Relaxed structures from a DFT study of these cases:
- N on Si's site with added H near the interface of HfO2 on Si(001)
- N on Si's site near the interface of HfO2 on Si(001)

They can include metastable forms and reference structures, such as a clean host or a free molecule. Learned potentials proposed many of the starting structures, and made any amorphous part.

A periodic cell (H4Hf39NO90Si103, charge -1), relaxed in r2SCAN:
237
Lattice="10.8885 0 0 0 10.8885 0 -0.3885 -0.5417 31.6355" pbc="T T T"
O 1.403 9.407 0.163
O 1.248 4.193 0.267
Si 7.686 8.416 0.397
Si 0.211 10.512 0.419
Si 5.405 10.747 0.454
Si 2.448 3.105 0.561
Si 5.892 5.013 0.746
Si 0.026 5.22 0.661
Si 2.458 8.282 0.727
Si 7.499 3.214 0.759
Si 1.276 1.352 1.706
Si 9.377 9.506 1.714
Si 6.582 1.373 1.866
Si 4.026 4.149 1.932
Si 6.782 6.828 1.929
Si 3.979 9.576 1.932
Si 9.36 4.058 1.953
Si 1.193 6.788 1.97
Si 8.066 0.018 3.127
Si 2.603 0.101 3.241
Si 10.767 2.631 3.178
Si 5.354 8.175 3.233
Si 10.691 8.185 3.224
Si 5.268 2.712 3.302
Si 2.636 5.483 3.282
Si 8.147 5.511 3.353
Si 1.237 4.049 4.546
Si 1.207 9.566 4.546
Si 9.394 1.327 4.578
Si 6.687 4.1 4.599
Si 3.981 6.859 4.609
Si 6.726 9.56 4.551
Si 3.913 1.444 4.71
Si 9.513 6.83 4.733
Si 5.336 0.026 5.924
Si 8.051 2.725 5.941
Si 2.588 8.203 5.92
Si 10.751 -0.006 5.958
Si 0.027 5.415 6.043
Si 5.319 5.47 5.952
Si 8.066 8.2 5.954
Si 2.554 2.848 6.074
Si 1.185 1.389 7.326
Si 6.625 1.41 7.315
Si 9.441 4.058 7.306
Si 6.695 6.833 7.278
Si 9.444 9.479 7.343
Si 3.962 9.551 7.259
Si 3.806 4.423 7.429
Si 1.574 6.671 7.413
N 3.01 5.874 8.189
Si 2.571 -0.006 8.614
Si 8.043 5.434 8.609
Si 5.27 8.14 8.613
Si 7.987 -0.039 8.669
Si 10.738 2.712 8.736
Si 5.18 2.815 8.664
Si -0.039 8.025 8.664
Si 3.788 6.634 9.665
Si 9.349 1.33 10.006
Si 3.869 1.352 10.017
Si 1.237 4.069 10.033
Si 6.67 4.08 9.966
Si 9.401 6.723 10.03
Si 1.221 9.503 9.977
Si 6.597 9.473 10.006
Si 5.164 5.361 11.22
Si 2.535 8.009 11.216
Si 10.735 -0.038 11.329
Si 7.997 2.718 11.339
Si 7.938 8.053 11.328
Si 5.206 -0.058 11.35
Si 2.455 2.641 11.394
Si 10.713 5.308 11.397
Si 6.556 1.393 12.615
Si 9.332 9.457 12.57
Si 3.895 3.985 12.674
Si 1.209 6.719 12.677
Si 6.525 6.684 12.699
Si 3.852 9.381 12.688
Si 1.173 1.265 12.796
Si 9.33 4.025 12.792
Si 7.966 0.01 13.794
Si 10.673 8.105 13.927
Si 2.514 -0.131 14.145
Si 5.231 2.665 14.105
Si 7.908 5.329 14.146
Si 2.622 5.374 14.056
Si 5.185 8.038 14.098
Si -0.154 2.678 14.153
Si 6.651 9.547 15.123
Si 9.215 1.281 15.295
Si 9.416 6.72 15.351
Si 1.095 9.362 15.422
Si 3.928 1.24 15.523
Si 1.29 4.047 15.485
Si 6.551 3.985 15.589
Si 3.887 6.676 15.616
Si 8.094 8.305 16.404
Si 10.307 10.561 16.542
Si 1.938 7.554 16.645
Si 5.527 -0.056 16.723
Si 0.284 5.81 16.672
Si 7.649 2.256 16.765
Si 2.887 2.913 16.863
Si 5.109 5.159 17.091
O 9.154 9.447 17.192
O 6.606 1.066 17.315
O 6.975 7.615 17.327
O 4.004 3.963 17.577
O 10.567 0.387 18.014
H 8.335 2.805 17.962
O 4.987 9.857 17.959
H 2.111 7.963 18.059
O -0.077 5.371 18.192
O 2.319 2.28 18.267
O 5.702 5.724 18.522
Hf 5.95 7.978 19.003
Hf 9.2 10.207 19.292
Hf 0.967 1.371 19.443
O 7.683 8.967 19.404
O 1.653 10.272 19.543
O 3.886 7.877 19.575
Hf 3.661 9.986 19.694
O 10.553 2.818 19.782
O 8.062 0.88 19.876
O 4.305 1.051 19.921
O 8.557 6.138 19.851
O 5.947 2.999 20.03
Hf 10.092 4.841 19.95
Hf 3.911 3.158 20.175
O 10.083 8.729 20.308
Hf 6.803 4.944 20.425
O 2.456 4.551 20.471
O 8.479 3.761 20.638
O 5.462 9.724 20.628
O 6.486 7.112 20.726
O 10.462 0.359 20.779
Hf 6.224 0.892 20.764
O 4.791 5.051 21.043
O 2.062 1.96 21.054
Hf 3.323 6.612 21.13
Hf 8.347 7.834 21.161
Hf 9.193 1.997 21.368
O 0.321 5.27 21.534
Hf 0.839 9.574 21.475
O 1.503 7.638 21.576
O 2.932 10.065 21.633
O 7.6 9.894 21.887
O 7.296 1.935 22.175
O 4.019 2.881 22.224
Hf 1.644 3.803 22.269
O 4.403 7.663 22.329
O 9.122 6.353 22.423
O 6.882 4.948 22.482
O 5.227 0.476 22.642
O -0.244 2.817 22.554
Hf 3.181 0.869 22.733
Hf 5.676 9.118 22.749
O 3.018 5.428 22.928
O 10.177 8.738 22.861
Hf 0.146 6.762 22.994
Hf 5 4.525 23.209
O 7.39 7.959 23.239
O 1.062 -0.245 23.263
O 9.204 0.765 23.401
O 2.021 2.259 23.674
Hf 8.606 9.749 23.711
Hf 7.818 6.007 24.015
Hf 0.194 1.479 24.089
Hf 6.782 1.491 24.09
O 0.851 5.042 24.057
O 1.635 7.731 24.345
O 5.978 3.248 24.384
O 6.657 10.359 24.432
O 3.3 -0.245 24.491
O 5.712 5.991 24.515
O 9.929 6.661 24.842
O 4.957 8.591 24.76
Hf 2.611 5.992 24.945
O 3.656 4.236 25.092
O 8.538 4.423 25.213
Hf 1.658 9.582 25.265
O 0.245 2.863 25.542
O 5.13 1.347 25.603
O 8.855 9.621 25.703
O 0.727 0.406 25.797
O 7.991 1.522 25.765
Hf 10.509 4.809 25.77
O 7.645 7.049 25.84
Hf 4.787 10.282 25.895
Hf 5.67 7.259 26.102
Hf 4.38 3.002 26.417
O 1.406 5.659 26.545
O 3.656 6.827 26.493
Hf 9.409 7.78 26.571
O 0.349 8.713 26.728
O 3.058 9.495 26.789
Hf 7.797 3.296 26.855
O 5.938 4.196 26.896
O 6.231 9.209 27.051
Hf 8.011 -0.124 27.311
Hf 0.482 1.833 27.365
O 2.51 2.703 27.357
O 9.775 3.389 27.361
O 9.889 6 27.514
O 4.496 0.337 27.95
O 9.823 0.502 27.869
O 7.104 1.711 28.023
Hf 2.328 6.668 28.119
O 6.119 6.745 28.123
O 8.901 8.907 28.219
O 1.438 0.227 28.552
O 7.829 4.337 28.745
O 3.674 5.299 28.704
Hf -0.067 9.73 28.703
O 4.742 2.967 28.78
Hf 3.13 9.935 28.81
Hf 5.856 4.901 28.894
Hf 10.085 4.633 29.03
O 1.647 8.464 28.994
O 0.527 2.98 29.1
O 6.948 -0.43 29.188
Hf 2.501 3.627 29.175
O 1.196 5.375 29.183
Hf 6.383 8.492 29.194
Hf 5.64 1.177 29.29
O 4.399 8.47 29.263
O 7.528 7.395 30.499
O 10.241 10.251 30.533
O 4.468 -0.002 30.669
O 2.799 2.435 30.748
O 5.423 4.908 30.819
H 7.309 2.328 30.912
O 9.794 5.126 30.926
H 2.752 7.078 31.212
O 6.12 9.043 31.595

A periodic cell (H4Hf39NO90Si103, charge -1), relaxed in r2SCAN:
237
Lattice="10.8885 0 0 0 10.8885 0 -0.3885 -0.5417 31.6355" pbc="T T T"
O 1.362 9.305 0.159
O 1.246 4.104 0.266
Si 7.666 8.332 0.39
Si 0.199 10.441 0.424
Si 5.378 10.658 0.434
Si 2.457 3.025 0.554
Si 7.491 3.136 0.742
Si 5.881 4.937 0.746
Si 0.029 5.136 0.666
Si 2.414 8.163 0.689
Si 1.288 1.256 1.715
Si 9.362 9.427 1.706
Si 6.57 1.288 1.83
Si 9.362 3.972 1.935
Si 4.015 4.073 1.938
Si 6.764 6.745 1.936
Si 3.962 9.423 1.884
Si 1.171 6.7 1.993
Si 8.044 10.823 3.112
Si 10.783 2.566 3.175
Si 10.661 8.104 3.236
Si 2.592 10.803 3.21
Si 5.26 2.609 3.277
Si 2.621 5.401 3.299
Si 8.148 5.422 3.33
Si 5.313 8.06 3.253
Si 9.4 1.253 4.541
Si 6.703 9.462 4.53
Si 3.913 1.256 4.612
Si 1.249 3.969 4.581
Si 6.681 4.02 4.558
Si 1.197 9.419 4.604
Si 3.952 6.739 4.672
Si 9.479 6.752 4.739
Si 5.328 -0.086 5.913
Si 10.738 -0.069 5.946
Si 8.044 2.643 5.897
Si 2.631 2.661 5.957
Si 5.292 5.301 5.956
Si 8.01 8.118 5.964
Si 0.004 5.369 6.063
Si 2.541 8.024 6.056
Si 6.677 1.289 7.273
Si 1.195 1.355 7.272
Si 9.372 4.041 7.262
Si 3.889 4.056 7.349
Si 6.601 6.753 7.272
Si 3.913 9.491 7.269
Si 9.373 9.473 7.317
Si 1.326 6.633 7.657
Si 2.546 -0.017 8.614
Si 5.289 2.668 8.569
Si -0.069 2.821 8.633
Si 8.001 5.425 8.608
Si 5.129 8.021 8.626
Si 8.008 -0.05 8.662
Si 10.715 8.119 8.692
N 2.126 5.84 9.093
Si 6.607 4.076 9.93
Si 1.305 4.398 9.886
Si 3.569 6.65 9.883
Si 3.889 1.367 9.96
Si 9.391 1.425 9.975
Si 9.31 6.783 10.028
Si 1.179 9.54 9.994
Si 6.521 9.456 9.981
Si 5.146 5.399 11.231
Si 5.193 -0.015 11.34
Si 10.727 0.047 11.318
Si 2.54 2.827 11.25
Si 7.992 2.78 11.307
Si 7.885 8.115 11.338
Si 2.515 8.167 11.347
Si 10.705 5.456 11.384
Si 6.564 1.44 12.585
Si 9.315 9.527 12.55
Si 1.177 1.437 12.692
Si 3.911 4.053 12.702
Si 6.504 6.743 12.701
Si 1.196 6.815 12.729
Si 9.337 4.09 12.753
Si 3.85 9.513 12.751
Si 7.959 0.069 13.788
Si 10.641 8.193 13.941
Si 2.507 0.041 14.114
Si 5.249 2.711 14.096
Si -0.152 2.768 14.134
Si 2.616 5.44 14.074
Si 7.924 5.405 14.124
Si 5.175 8.107 14.107
Si 6.651 9.609 15.123
Si 9.22 1.349 15.273
Si 9.41 6.791 15.364
Si 1.088 9.481 15.38
Si 3.933 1.327 15.533
Si 1.285 4.121 15.502
Si 6.565 4.051 15.567
Si 3.889 6.751 15.622
Si 8.085 8.371 16.41
Si 10.302 -0.253 16.538
Si 1.942 7.667 16.615
Si 5.525 0.004 16.723
Si 0.293 5.901 16.683
Si 7.654 2.321 16.75
Si 2.892 2.986 16.874
Si 5.122 5.228 17.087
O 9.157 9.511 17.185
O 6.611 1.132 17.294
O 6.963 7.681 17.326
O 4.014 4.038 17.564
H 8.344 2.862 17.95
O 10.573 0.444 18.013
H 2.121 8.098 18.023
O 4.989 9.917 17.956
O -0.047 5.457 18.206
O 2.344 2.34 18.28
O 5.724 5.771 18.521
Hf 5.963 8.018 19.025
Hf 9.218 10.242 19.296
Hf 0.985 1.411 19.446
O 7.707 8.994 19.409
O 1.663 10.311 19.538
O 3.894 7.905 19.574
Hf 3.669 10.016 19.693
O 10.569 2.857 19.776
O 8.071 0.907 19.877
O 4.316 1.079 19.932
O 8.571 6.166 19.853
O 5.962 3.026 20.033
Hf 10.111 4.877 19.952
Hf 3.925 3.186 20.189
O 10.103 8.761 20.307
Hf 6.819 4.973 20.434
O 2.47 4.579 20.479
O 8.497 3.791 20.64
O 5.479 9.746 20.619
O 6.506 7.141 20.739
O 10.476 0.394 20.776
Hf 6.235 0.917 20.771
O 4.806 5.077 21.046
O 2.072 1.987 21.059
Hf 3.332 6.635 21.135
Hf 8.37 7.863 21.172
Hf 9.204 2.027 21.37
O 0.335 5.292 21.54
Hf 0.851 9.598 21.475
O 1.514 7.662 21.579
O 2.945 10.086 21.629
O 7.618 9.905 21.893
O 7.311 1.953 22.182
O 4.032 2.901 22.229
Hf 1.657 3.824 22.279
O 4.416 7.685 22.33
O 9.137 6.371 22.425
O 6.897 4.961 22.487
O 5.24 0.491 22.644
O -0.233 2.838 22.558
Hf 3.193 0.882 22.74
Hf 5.695 9.132 22.756
O 3.032 5.45 22.934
O 10.19 8.756 22.862
Hf 0.161 6.78 23.003
Hf 5.014 4.543 23.217
O 7.409 7.973 23.249
O 1.077 -0.222 23.256
O 9.215 0.78 23.41
O 2.035 2.276 23.677
Hf 8.619 9.764 23.725
Hf 7.839 6.016 24.023
Hf 0.206 1.494 24.091
Hf 6.797 1.5 24.1
O 0.866 5.055 24.063
O 1.647 7.744 24.349
O 5.978 3.251 24.384
O 6.67 10.368 24.431
O 3.313 -0.233 24.494
O 5.735 6 24.52
O 9.944 6.666 24.847
O 4.972 8.598 24.763
Hf 2.624 6.005 24.958
O 3.671 4.252 25.097
O 8.554 4.426 25.226
Hf 1.67 9.589 25.275
O 0.265 2.872 25.548
O 5.146 1.348 25.617
O 8.858 9.622 25.715
O 0.733 0.413 25.794
O 8 1.521 25.777
Hf 10.527 4.815 25.78
O 7.663 7.053 25.845
Hf 4.793 10.284 25.906
Hf 5.688 7.266 26.109
Hf 4.397 3.009 26.418
O 3.677 6.833 26.5
O 1.425 5.674 26.558
Hf 9.424 7.779 26.582
O 0.354 8.726 26.726
O 3.064 9.502 26.79
Hf 7.82 3.286 26.872
O 5.963 4.183 26.906
O 6.236 9.2 27.06
Hf 8.023 -0.139 27.334
Hf 0.498 1.829 27.369
O 2.529 2.697 27.358
O 9.799 3.387 27.368
O 9.905 5.999 27.523
O 9.836 0.501 27.877
O 4.514 0.317 27.962
O 7.118 1.692 28.044
Hf 2.374 6.668 28.144
O 6.141 6.725 28.121
O 8.916 8.903 28.227
O 1.454 0.22 28.553
O 3.706 5.274 28.698
Hf -0.052 9.725 28.708
O 4.762 2.944 28.78
O 7.851 4.319 28.757
Hf 3.142 9.929 28.83
Hf 5.882 4.883 28.906
Hf 10.119 4.627 29.037
O 1.651 8.462 28.998
O 0.553 2.97 29.104
O 6.948 -0.46 29.206
Hf 2.529 3.607 29.183
O 1.228 5.363 29.188
O 4.37 8.4 29.219
Hf 6.365 8.462 29.207
Hf 5.654 1.157 29.306
O 7.506 7.319 30.487
O 10.25 10.222 30.54
O 4.438 -0.089 30.645
O 2.816 2.383 30.741
O 5.412 4.852 30.824
H 7.301 2.274 30.887
O 9.818 5.087 30.933
H 2.651 6.94 31.154
O 6.102 8.964 31.561

A periodic cell (H4Hf39NO90Si103, net moment 1 μB), relaxed in r2SCAN:
237
Lattice="10.8885 0 0 0 10.8885 0 -0.3885 -0.5417 31.6355" pbc="T T T"
O 1.368 9.32 0.167
O 1.226 4.105 0.292
Si 7.67 8.355 0.394
Si 0.197 10.448 0.417
Si 5.391 10.687 0.439
Si 2.446 3.035 0.556
Si 7.492 3.152 0.745
Si 5.882 4.952 0.741
Si 0.016 5.15 0.663
Si 2.422 8.181 0.691
Si 1.28 1.265 1.714
Si 9.366 9.441 1.712
Si 6.576 1.309 1.844
Si 9.35 3.991 1.944
Si 4.015 4.085 1.93
Si 6.762 6.761 1.935
Si 3.966 9.453 1.883
Si 1.17 6.715 1.983
Si 8.049 -0.049 3.116
Si 10.77 2.574 3.167
Si 5.315 8.086 3.244
Si 10.664 8.116 3.234
Si 2.584 10.817 3.212
Si 5.256 2.63 3.277
Si 2.621 5.414 3.284
Si 8.141 5.444 3.339
Si 9.396 1.266 4.546
Si 6.704 9.48 4.53
Si 3.919 1.268 4.61
Si 1.23 3.994 4.556
Si 6.682 4.026 4.561
Si 3.938 6.772 4.648
Si 1.194 9.43 4.605
Si 9.479 6.771 4.74
Si 5.326 -0.076 5.917
Si 10.73 -0.063 5.945
Si 2.562 2.642 5.928
Si 8.043 2.656 5.905
Si 5.323 5.383 5.928
Si 8.015 8.14 5.963
Si -0.004 5.373 6.056
Si 2.545 8.041 6.053
Si 4.021 3.934 7.206
Si 1.18 1.342 7.293
Si 6.682 1.291 7.273
Si 9.375 4.045 7.265
Si 6.625 6.782 7.293
Si 3.918 9.496 7.272
Si 9.381 9.476 7.323
Si 1.345 6.62 7.642
Si 2.55 -0.022 8.619
Si 5.318 2.648 8.637
Si -0.076 2.818 8.639
Si 8.014 5.43 8.612
Si 5.139 8.037 8.633
Si 8.013 -0.048 8.675
Si 10.726 8.113 8.695
N 2.229 5.742 9.001
Si 1.319 4.386 9.883
Si 3.589 6.64 9.879
Si 3.876 1.352 9.986
Si 9.393 1.425 9.989
Si 6.63 4.096 9.954
Si 9.317 6.786 10.035
Si 1.183 9.539 9.999
Si 6.528 9.461 9.996
Si 10.731 0.043 11.327
Si 2.542 2.822 11.273
Si 8 2.778 11.324
Si 5.157 5.402 11.252
Si 7.893 8.116 11.349
Si 2.519 8.158 11.344
Si 5.2 -0.018 11.358
Si 10.717 5.457 11.383
Si 6.567 1.443 12.599
Si 9.318 9.529 12.561
Si 1.176 1.43 12.706
Si 3.917 4.054 12.715
Si 6.515 6.748 12.716
Si 1.202 6.813 12.733
Si 9.35 4.088 12.759
Si 3.855 9.502 12.755
Si 7.962 0.07 13.799
Si 10.645 8.191 13.946
Si 2.511 0.033 14.118
Si 5.253 2.711 14.108
Si -0.149 2.766 14.146
Si 2.619 5.441 14.081
Si 7.934 5.403 14.13
Si 5.179 8.107 14.119
Si 6.653 9.611 15.13
Si 9.22 1.351 15.284
Si 9.414 6.791 15.37
Si 1.09 9.477 15.385
Si 3.935 1.323 15.534
Si 1.287 4.12 15.505
Si 6.571 4.052 15.572
Si 3.891 6.751 15.628
Si 8.084 8.368 16.417
Si 10.303 -0.256 16.543
Si 1.944 7.665 16.622
Si 5.523 0.004 16.729
Si 0.296 5.899 16.688
Si 7.654 2.323 16.762
Si 2.891 2.981 16.875
Si 5.123 5.227 17.089
O 9.159 9.507 17.182
O 6.605 1.136 17.295
O 6.955 7.676 17.32
O 4.015 4.035 17.548
O 10.573 0.441 18.013
H 8.34 2.869 17.96
H 2.125 8.099 18.027
O 4.982 9.915 17.951
O -0.046 5.45 18.204
O 2.339 2.332 18.272
O 5.72 5.768 18.519
Hf 5.961 8.012 19.032
Hf 9.218 10.237 19.299
O 7.708 8.989 19.402
Hf 0.986 1.407 19.452
O 1.66 10.305 19.535
O 3.892 7.899 19.57
Hf 3.664 10.01 19.695
O 10.567 2.852 19.774
O 8.567 6.16 19.847
O 8.071 0.903 19.872
O 4.317 1.072 19.931
O 5.964 3.022 20.026
Hf 10.107 4.871 19.954
Hf 3.931 3.178 20.202
O 10.104 8.753 20.302
Hf 6.819 4.965 20.437
O 2.47 4.569 20.479
O 8.497 3.786 20.645
O 5.479 9.734 20.612
O 6.505 7.135 20.74
O 10.475 0.389 20.776
Hf 6.236 0.904 20.768
O 4.806 5.068 21.048
O 2.075 1.981 21.061
Hf 3.328 6.626 21.133
Hf 8.372 7.858 21.169
Hf 9.201 2.02 21.372
O 0.334 5.286 21.538
Hf 0.849 9.589 21.474
O 1.512 7.655 21.578
O 2.941 10.08 21.628
O 7.615 9.903 21.887
O 7.305 1.948 22.178
O 4.039 2.888 22.235
Hf 1.652 3.818 22.28
O 4.411 7.679 22.326
O 9.133 6.362 22.419
O 6.895 4.954 22.488
O 5.239 0.477 22.641
O -0.235 2.831 22.557
Hf 3.192 0.874 22.742
Hf 5.692 9.121 22.752
O 3.03 5.442 22.931
O 10.182 8.748 22.853
Hf 0.156 6.774 23
Hf 5.014 4.536 23.219
O 7.408 7.97 23.247
O 1.071 -0.235 23.26
O 9.212 0.777 23.404
O 2.032 2.268 23.676
Hf 8.616 9.761 23.72
Hf 7.834 6.014 24.019
Hf 0.203 1.486 24.089
Hf 6.791 1.496 24.094
O 0.861 5.048 24.059
O 1.639 7.736 24.348
O 5.986 3.253 24.394
O 6.668 10.364 24.434
O 3.306 -0.244 24.493
O 5.727 5.997 24.517
O 9.936 6.661 24.842
O 4.969 8.592 24.758
Hf 2.619 5.997 24.951
O 3.666 4.243 25.091
O 8.547 4.423 25.218
Hf 1.665 9.583 25.27
O 0.257 2.864 25.546
O 5.135 1.345 25.6
O 8.863 9.618 25.71
O 0.729 0.405 25.795
O 7.997 1.518 25.771
Hf 10.518 4.807 25.772
O 7.654 7.047 25.845
Hf 4.796 10.28 25.895
Hf 5.679 7.26 26.105
Hf 4.387 3.002 26.411
O 1.415 5.659 26.55
O 3.666 6.825 26.498
Hf 9.415 7.773 26.576
O 0.353 8.715 26.735
O 3.066 9.489 26.786
Hf 7.805 3.288 26.858
O 5.946 4.186 26.905
O 6.237 9.201 27.055
Hf 8.018 -0.134 27.32
Hf 0.489 1.825 27.366
O 2.519 2.695 27.354
O 9.784 3.38 27.364
O 9.899 5.992 27.517
O 4.506 0.324 27.949
O 9.831 0.493 27.876
O 7.109 1.699 28.03
Hf 2.341 6.655 28.127
O 6.129 6.73 28.121
O 8.904 8.896 28.225
O 1.447 0.214 28.554
O 3.686 5.283 28.703
Hf -0.057 9.718 28.698
O 4.747 2.951 28.785
O 7.837 4.323 28.751
Hf 3.139 9.921 28.808
Hf 5.867 4.887 28.897
Hf 10.098 4.62 29.029
O 1.657 8.453 28.999
O 0.54 2.966 29.102
O 6.951 -0.448 29.198
Hf 2.516 3.608 29.174
O 1.208 5.357 29.189
Hf 6.39 8.472 29.192
Hf 5.645 1.16 29.29
O 4.406 8.448 29.258
O 7.515 7.338 30.499
O 10.242 10.218 30.537
O 4.459 -0.043 30.667
O 2.799 2.396 30.746
O 5.409 4.866 30.825
H 7.326 2.285 30.901
O 9.801 5.083 30.933
H 2.672 6.956 31.166
O 6.121 8.995 31.593

A periodic cell (H4Hf39NO90Si103, charge +1), relaxed in r2SCAN:
237
Lattice="10.8885 0 0 0 10.8885 0 -0.3885 -0.5417 31.6355" pbc="T T T"
O 6.511 9.624 0.043
O 1.359 9.392 0.173
O 1.155 4.152 0.338
Si 7.644 8.424 0.415
Si 0.173 10.506 0.401
Si 5.405 10.785 0.488
Si 2.396 3.104 0.571
Si 5.85 4.991 0.734
Si 10.845 5.221 0.666
Si 2.429 8.282 0.722
Si 7.47 3.206 0.781
Si 1.234 1.34 1.706
Si 9.342 9.513 1.708
Si 6.56 1.388 1.92
Si 3.987 4.134 1.942
Si 6.696 6.825 1.926
Si 3.943 9.581 1.932
Si 9.29 4.078 1.994
Si 1.155 6.783 1.958
Si 8.035 0.008 3.143
Si 2.567 0.101 3.237
Si 10.729 2.631 3.168
Si 10.644 8.183 3.195
Si 5.216 2.705 3.333
Si 2.59 5.475 3.272
Si 5.281 8.156 3.251
Si 8 5.49 3.377
Si 1.216 4.034 4.537
Si 1.132 9.583 4.516
Si 6.661 9.554 4.543
Si 9.352 1.345 4.565
Si 3.912 6.822 4.638
Si 3.87 1.423 4.729
Si 6.554 4.1 4.693
Si 9.373 6.88 4.663
Si 5.289 -0.012 5.943
Si 10.697 0.006 5.942
Si 7.993 2.707 5.941
Si 10.725 5.365 5.901
Si 2.547 8.237 5.889
Si 7.97 8.205 5.968
Si 2.52 2.823 6.09
Si 5.162 5.453 6.097
Si 0.983 6.99 7.074
Si 1.176 1.348 7.303
Si 6.625 1.359 7.312
Si 9.372 4.054 7.298
Si 6.638 6.81 7.306
Si 3.921 9.513 7.299
Si 9.328 9.559 7.303
Si 3.749 4.227 7.645
Si 2.567 -0.008 8.63
Si 8.014 5.429 8.624
Si 5.169 8.03 8.649
Si 7.98 -0.001 8.702
Si 5.261 2.715 8.695
Si -0.055 2.797 8.655
Si 10.68 8.171 8.68
N 2.818 5.155 8.954
Si 1.509 4.2 9.887
Si 3.78 6.458 9.881
Si 3.924 1.299 10.032
Si 9.437 1.389 10.01
Si 6.694 4.058 9.997
Si 9.376 6.737 10.019
Si 6.575 9.427 10.017
Si 1.245 9.492 9.98
Si -0.103 -0.02 11.328
Si 8.064 2.731 11.35
Si -0.027 5.415 11.303
Si 2.565 8.017 11.261
Si 5.254 -0.076 11.383
Si 2.588 2.687 11.373
Si 5.298 5.361 11.351
Si 7.962 8.068 11.353
Si 6.612 1.402 12.617
Si 9.369 9.485 12.568
Si 3.975 4 12.737
Si 9.466 4.046 12.72
Si 1.259 6.761 12.73
Si 3.903 9.388 12.712
Si 1.224 1.318 12.762
Si 6.632 6.703 12.774
Si 8.008 0.023 13.804
Si 10.7 8.139 13.943
Si 2.571 -0.085 14.123
Si -0.091 2.706 14.15
Si 5.307 2.661 14.132
Si 8.049 5.344 14.138
Si 2.671 5.391 14.084
Si 5.239 8.048 14.123
Si 6.694 9.568 15.134
Si 9.265 1.306 15.284
Si 9.481 6.748 15.384
Si 1.14 9.406 15.404
Si 3.979 1.254 15.528
Si 1.335 4.07 15.503
Si 6.644 4.005 15.573
Si 3.942 6.699 15.626
Si 8.124 8.319 16.419
Si 10.346 10.584 16.541
Si 2 7.603 16.636
Si 5.566 -0.043 16.735
Si 0.351 5.847 16.696
Si 7.705 2.271 16.773
Si 2.932 2.923 16.864
Si 5.172 5.176 17.078
O 9.196 9.464 17.173
O 6.651 1.087 17.296
O 6.992 7.628 17.316
O 4.069 3.973 17.512
O 5.013 9.871 17.949
O 10.6 0.409 18.002
H 8.401 2.806 17.968
H 2.178 8.042 18.038
O -0.013 5.404 18.204
O 2.366 2.295 18.263
O 5.743 5.728 18.511
Hf 5.976 7.981 19.021
Hf 9.235 10.215 19.288
Hf 1.003 1.382 19.448
O 7.717 8.973 19.391
O 1.672 10.275 19.528
O 3.907 7.866 19.561
Hf 3.675 9.979 19.694
O 10.582 2.824 19.767
O 8.583 6.139 19.835
O 8.089 0.879 19.862
O 4.337 1.038 19.922
O 5.979 2.997 20.015
Hf 10.118 4.845 19.95
Hf 3.951 3.146 20.206
O 10.113 8.728 20.29
Hf 6.83 4.937 20.43
O 2.481 4.535 20.47
O 8.509 3.762 20.638
O 5.484 9.697 20.61
O 6.518 7.11 20.728
O 10.489 0.363 20.766
Hf 6.254 0.86 20.762
O 4.814 5.04 21.041
O 2.092 1.95 21.058
Hf 3.333 6.595 21.122
Hf 8.383 7.835 21.156
Hf 9.209 1.995 21.363
O 0.343 5.266 21.529
Hf 0.855 9.564 21.465
O 1.517 7.631 21.57
O 2.948 10.056 21.625
O 7.607 9.901 21.88
O 7.309 1.927 22.162
O 4.057 2.858 22.236
Hf 1.655 3.794 22.27
O 4.416 7.647 22.314
O 9.133 6.34 22.407
O -0.226 2.809 22.545
O 6.9 4.939 22.479
O 5.244 0.451 22.635
Hf 3.2 0.855 22.734
Hf 5.689 9.095 22.741
O 10.173 8.727 22.836
O 3.033 5.414 22.923
Hf 0.154 6.753 22.989
Hf 5.023 4.513 23.214
O 7.409 7.959 23.234
O 1.066 -0.269 23.261
O 9.215 0.761 23.39
O 2.034 2.244 23.67
Hf 8.614 9.747 23.706
O 0.854 5.028 24.048
Hf 7.827 6.006 24.006
Hf 0.205 1.466 24.08
Hf 6.785 1.485 24.073
O 1.632 7.711 24.34
O 6.028 3.254 24.391
O 6.66 10.351 24.443
O 3.299 -0.267 24.482
O 5.714 5.986 24.505
O 4.96 8.575 24.743
O 9.926 6.65 24.831
Hf 2.612 5.968 24.935
O 3.663 4.214 25.084
O 8.536 4.417 25.199
Hf 1.652 9.567 25.243
O 0.237 2.847 25.535
O 5.111 1.346 25.563
O 8.863 9.609 25.696
O 0.727 0.39 25.793
O 7.99 1.508 25.754
Hf 10.499 4.79 25.755
O 7.637 7.033 25.842
Hf 4.804 10.274 25.863
Hf 5.658 7.243 26.093
Hf 4.355 2.976 26.419
O 1.398 5.623 26.532
O 3.643 6.807 26.489
Hf 9.401 7.763 26.561
O 0.348 8.696 26.731
Hf 7.77 3.291 26.823
O 3.066 9.46 26.763
O 5.906 4.186 26.898
O 6.226 9.197 27.041
Hf 8.004 -0.126 27.29
O 9.749 3.37 27.349
Hf 0.463 1.819 27.355
O 2.486 2.688 27.351
O 9.886 5.981 27.504
O 4.483 0.336 27.921
O 9.815 0.48 27.862
O 7.089 1.711 28.002
Hf 2.281 6.636 28.095
O 6.086 6.74 28.123
O 8.888 8.883 28.214
O 1.426 0.208 28.548
O 7.805 4.335 28.731
O 3.643 5.296 28.704
Hf -0.082 9.71 28.685
Hf 3.109 9.91 28.739
O 4.711 2.957 28.785
Hf 5.831 4.89 28.879
Hf 10.049 4.61 29.014
O 1.647 8.44 28.986
O 0.502 2.964 29.096
O 6.948 -0.43 29.175
Hf 2.476 3.618 29.162
O 1.165 5.354 29.189
Hf 6.397 8.494 29.163
Hf 5.625 1.164 29.265
O 4.436 8.548 29.328
O 7.486 7.4 30.528
O 10.213 10.245 30.522
O 4.52 0.09 30.736
O 2.744 2.461 30.768
O 5.387 4.882 30.818
O 9.742 5.099 30.925
H 7.327 2.306 30.954
H 2.733 7.069 31.223
